Simulation summary

orthorhombic Gd3UO4Br4 [Amm2], Mössbauer hyperfine parameters of 155Gd by r2SCAN+rVV10 -> average isomer shift relative to the SmPd3 source 0.55 mm/s
Gd6Ni2Sn [Immm], 155Gd Mössbauer spectrum by r2SCAN -> average isomer shift relative to the SmPd3 source 0.14 mm/s
tetragonal Gd2Cu2O2SeS [P4mm], Mössbauer hyperfine parameters of 155Gd by r2SCAN -> average isomer shift relative to the SmPd3 source 0.52 mm/s
monoclinic Gd3Si2S8At [C2/c], Mössbauer hyperfine parameters of 155Gd by r2SCAN -> average isomer shift relative to the SmPd3 source 0.65 mm/s
hexagonal Gd5Sn3 [P63/mcm], Mössbauer hyperfine parameters of 155Gd by r2SCAN -> average isomer shift relative to the SmPd3 source 0.42 mm/s
orthorhombic Gd6Co2Ga [Immm], Mössbauer hyperfine parameters of 155Gd by r2SCAN -> average isomer shift relative to the SmPd3 source 0.12 mm/s
Gd5Fe2B6 [R-3m], 155Gd Mössbauer spectrum by r2SCAN -> average isomer shift relative to the SmPd3 source 0.25 mm/s
orthorhombic Gd3InO6 [Cmc21], Mössbauer hyperfine parameters of 155Gd by r2SCAN -> average isomer shift relative to the SmPd3 source 0.52 mm/s
monoclinic Gd5O4(TeO3)2Cl3 [C2/m], Mössbauer hyperfine parameters of 155Gd by r2SCAN -> average isomer shift relative to the SmPd3 source 0.54 mm/s
Gd3Fe4CmO12 [Pm], 155Gd Mössbauer spectrum by r2SCAN -> average isomer shift relative to the SmPd3 source 0.55 mm/s
orthorhombic GdFeSb3 [Pbcm], Mössbauer hyperfine parameters of 155Gd by r2SCAN -> average isomer shift relative to the SmPd3 source 0.63 mm/s
hexagonal GdZnGe [P63/mmc], Mössbauer hyperfine parameters of 155Gd by r2SCAN -> average isomer shift relative to the SmPd3 source 0.57 mm/s